* GaAl3PAs3 (space group Cm, no. 8), (010) slab, 8.0 Å slab: PBEsol+D3(BJ) EA 4.16 eV
* Hf2ZrCN2 (space group P-3m1): revPBE density of states N(E) averaged over approximately E_F ± 0.4 eV 0.280 states/eV per atom
* Ni2AsBi (space group P-6m2, no. 187), (11-20) slab, 5.7 Å slab: PBE (remark: doubtful: it includes the strain energy of another functional's geometry) surface energy σ 0.80 J/m^2
* GaAl2AsSb2 (space group Imm2), (100) surface, 6.4 Å film: PBEsol EA 4.95 eV